Relaxed structures from a DFT study of Sn on Mo's site beside an adatom of H in free-standing monolayer 2H-MoS2

They can include metastable forms and reference structures, such as a clean host or a free molecule. Learned potentials proposed many of the starting structures, and made any amorphous part.

A slab (HMo35S72Sn, net moment 1 μB), relaxed in rev-vdW-DF2:
109
Lattice="19.0201 0 0 -9.5101 16.4719 0 0 0 19" pbc="T T F"
S -0.076 2.163 7.223
S -7.673 15.324 7.223
S 6.377 1.828 7.435
S 3.222 1.859 7.367
S 4.772 4.607 7.435
S -1.635 4.692 7.429
S 1.604 4.68 7.396
S -6.264 12.708 7.429
S -4.654 15.52 7.396
S 9.52 1.826 7.478
S 12.662 1.823 7.503
S 15.799 1.808 7.51
S 7.934 4.579 7.469
S 11.091 4.573 7.491
S 14.245 4.585 7.49
S -3.181 7.35 7.48
S 6.342 7.329 7.477
S 9.507 7.316 7.49
S 12.677 7.317 7.492
S -0.003 7.367 7.463
S 3.176 7.357 7.461
S -4.735 10.04 7.48
S 11.094 10.041 7.489
S -1.574 10.072 7.48
S 1.588 10.081 7.485
S 4.746 10.066 7.495
S 7.911 10.052 7.502
S -3.131 12.785 7.463
S 0.015 12.806 7.485
S 3.167 12.809 7.514
S 6.303 12.786 7.512
S 9.466 12.777 7.509
S -1.55 15.542 7.462
S 1.581 15.547 7.495
S 4.715 15.536 7.512
S 7.854 15.515 7.646
Sn 0.33 0.19 8.615
Mo 3.279 -0.002 8.911
Mo 1.638 2.839 8.911
Mo 7.927 2.744 9.03
Mo 4.772 2.754 8.974
Mo -1.647 2.877 8.979
Mo -3.185 5.532 9.048
Mo -0.003 5.527 9.006
Mo 3.174 5.519 9.007
Mo 6.341 5.491 9.03
Mo 1.587 8.249 9.043
Mo -1.586 8.251 9.049
Mo -6.311 10.945 9.047
Mo -3.157 10.972 9.049
Mo -7.843 13.605 8.978
Mo -4.724 13.704 9.006
Mo -1.572 13.721 9.043
Mo -3.143 16.46 9.007
Mo 11.082 2.744 9.061
Mo 14.24 2.759 9.064
Mo 9.505 5.486 9.053
Mo 12.67 5.494 9.061
Mo -4.754 8.235 9.061
Mo 4.751 8.233 9.051
Mo 7.919 8.223 9.06
Mo 11.094 8.223 9.06
Mo 9.51 10.95 9.063
Mo 0.003 10.982 9.058
Mo 3.162 10.973 9.071
Mo 6.315 10.957 9.079
Mo 7.851 13.605 9.128
Mo 1.574 13.722 9.071
Mo 4.734 13.713 9.1
Mo -0.004 16.468 9.051
Mo 3.137 16.46 9.08
Mo 6.198 16.466 9.128
S 3.163 1.825 10.488
S -0.042 1.89 10.452
S -7.892 15.487 10.451
S 6.324 1.829 10.571
S 9.49 1.831 10.618
S 12.658 1.84 10.636
S 15.853 1.881 10.607
S -1.585 4.631 10.597
S 1.592 4.577 10.555
S 4.747 4.561 10.571
S 7.911 4.567 10.606
S 11.082 4.576 10.627
S 14.257 4.594 10.627
S -3.167 7.339 10.629
S 0.005 7.325 10.603
S 3.165 7.312 10.607
S 6.331 7.301 10.617
S 9.505 7.308 10.626
S 12.678 7.318 10.631
S 4.735 10.035 10.64
S 7.924 10.04 10.635
S 11.108 10.047 10.626
S -4.738 10.058 10.628
S -1.58 10.068 10.627
S 1.576 10.057 10.631
S -6.292 12.781 10.596
S -3.163 12.813 10.603
S -0.011 12.807 10.631
S 3.141 12.793 10.65
S 9.556 12.786 10.607
S -4.749 15.56 10.555
S -1.595 15.555 10.608
S 1.549 15.553 10.64
S 6.283 12.738 10.691
S 4.664 15.541 10.691
S 7.831 15.502 10.713
H 7.092 15.073 11.777

A slab (HMo35S72Sn, charge -1), relaxed in rev-vdW-DF2:
109
Lattice="19.0201 0 0 -9.5101 16.4719 0 0 0 19" pbc="T T F"
S -0.065 2.142 7.25
S -7.687 15.345 7.249
S 3.203 1.849 7.387
S 6.368 1.826 7.432
S 4.765 4.601 7.432
S -1.632 4.681 7.426
S 1.6 4.68 7.395
S -6.272 12.718 7.426
S -4.657 15.518 7.395
S 9.516 1.826 7.467
S 12.661 1.821 7.489
S 15.795 1.817 7.493
S 7.93 4.578 7.46
S 11.091 4.574 7.478
S 14.247 4.587 7.48
S 6.339 7.329 7.467
S 9.506 7.318 7.478
S 12.677 7.319 7.48
S -3.179 7.35 7.468
S -0.004 7.365 7.455
S 3.173 7.357 7.452
S -4.734 10.044 7.468
S 11.096 10.045 7.48
S -1.575 10.072 7.468
S 1.586 10.081 7.472
S 4.743 10.068 7.479
S 7.908 10.054 7.489
S -3.133 12.786 7.455
S 0.014 12.805 7.472
S 3.167 12.81 7.498
S 6.31 12.79 7.5
S 9.471 12.77 7.493
S -1.552 15.541 7.452
S 1.58 15.545 7.479
S 4.722 15.541 7.5
S 7.88 15.531 7.651
Sn 0.327 0.188 8.691
Mo 1.628 2.859 8.928
Mo -6.22 16.452 8.928
Mo 7.925 2.742 9.021
Mo 11.081 2.744 9.047
Mo 4.766 2.752 8.975
Mo 17.355 2.867 8.977
Mo -3.182 5.537 9.037
Mo -0.003 5.531 9.002
Mo 3.171 5.524 9.003
Mo 6.337 5.492 9.021
Mo 9.504 5.487 9.04
Mo 12.67 5.496 9.048
Mo -4.752 8.238 9.048
Mo 4.749 8.236 9.038
Mo 7.917 8.224 9.047
Mo 11.094 8.225 9.048
Mo -1.587 8.253 9.038
Mo 1.585 8.252 9.032
Mo -6.306 10.948 9.037
Mo -3.156 10.971 9.038
Mo 0.002 10.982 9.045
Mo 11.16 13.596 8.977
Mo -4.721 13.704 9.002
Mo -1.571 13.719 9.032
Mo -3.141 16.456 9.003
Mo -0.003 16.466 9.038
Mo 15.723 0.011 9.109
Mo 14.238 2.758 9.051
Mo 3.16 10.975 9.056
Mo 6.31 10.959 9.064
Mo 9.507 10.951 9.051
Mo 7.871 13.611 9.109
Mo 1.574 13.721 9.056
Mo 4.733 13.714 9.082
Mo 3.135 16.457 9.064
S 3.159 1.824 10.492
S -0.033 1.92 10.479
S -7.863 15.483 10.479
S 6.325 1.827 10.565
S 9.491 1.829 10.605
S 12.656 1.836 10.621
S 15.843 1.885 10.599
S -1.59 4.63 10.589
S 1.591 4.599 10.561
S 4.745 4.564 10.565
S 7.911 4.567 10.594
S 11.083 4.576 10.613
S 14.257 4.596 10.612
S -3.167 7.341 10.618
S 0.003 7.331 10.595
S 3.164 7.32 10.598
S 6.329 7.305 10.604
S 9.504 7.31 10.613
S 12.678 7.32 10.617
S 4.733 10.041 10.626
S 7.918 10.043 10.621
S 11.108 10.049 10.612
S -4.736 10.058 10.618
S -1.58 10.069 10.614
S 1.576 10.061 10.618
S -6.295 12.781 10.589
S -3.16 12.809 10.595
S -0.009 12.806 10.618
S 3.143 12.796 10.634
S 9.555 12.778 10.599
S -4.732 15.55 10.561
S -1.589 15.552 10.598
S 1.552 15.55 10.626
S 6.288 12.745 10.667
S 4.671 15.545 10.667
S 7.834 15.505 10.695
H 7.082 15.07 11.751
